Formula  Symmetry  Case  Functional  Result
B₄N₂AsP  P1, #1  -1% [001] uniaxial strain  DFT-PBEsol  longest distance from P to its first shell of neighbours 1.995 Å; mean transverse strain 0.377 %
Ta3Nb3As2P4  Cm  -1% biaxial strain in the (001) plane  DFT-PBE  longest distance from P to its first shell of neighbours 2.571 Å; strain normal to the (001) plane 0.903 %